Computed values

| crystal | space group | system | method | remark | result |
|---|---|---|---|---|---|
| B-tantalum pentoxide | C2/c, #15 | electron carriers | r²SCAN+SOC | - | S at carrier concentration 1e+18 cm⁻³ and T = 900 K -831 uV/K; S at carrier concentration 1e+19 cm⁻³ and T = 900 K -632 uV/K; S at carrier concentration 1e+20 cm⁻³ and T = 900 K -434 uV/K; S at carrier concentration 1e+21 cm⁻³ and T = 900 K -235 uV/K |
| K2SnO2 | P212121 | electrons | HSE06+SOC | - | S at carrier concentration 1e+18 cm⁻³ and T = 300 K -581 uV/K; S at carrier concentration 1e+19 cm⁻³ and T = 300 K -385 uV/K; S at carrier concentration 1e+20 cm⁻³ and T = 300 K -209 uV/K; S at carrier concentration 1e+21 cm⁻³ and T = 300 K -90 uV/K |
| tetragonal Ga$_3$K | I-4m2, #119 | - | r²SCAN | - | specific heat at constant volume at 298 K 0.386 J/g·K |
| AlGeP | P3m1 | holes | r²SCAN+SOC | The undoped crystal's own electrons and holes change the coefficient by 10 μV/K or more up to 10¹⁸ per cm³ at 900 K, and the second set's often at heavier doping and lower temperature too. Those values hang on the gap, and on giving electrons and holes the same relaxation time. r2SCAN usually makes a gap too narrow. HSE06 gives these bands a gap of 1.20 eV | maximum PF/τ at 300 K with a Seebeck coefficient of at least 100 μV/K in magnitude 3.9 ×10¹⁰ W/(m K² s) |